Computed values

| compound | functional | remark | refractive index n at λ = 1550 nm |
|---|---|---|---|
| glassy arsenic-tellurium-selenium (37 at.% As, 17 at.% Te and 46 at.% Se) | r2SCAN with HSE06's shift | a learned potential made the glass | 3.087 |
| glassy Ga$_{3}$S$_{7}$ | r2SCAN with HSE06's shift | a learned potential made the glass | 2.168 |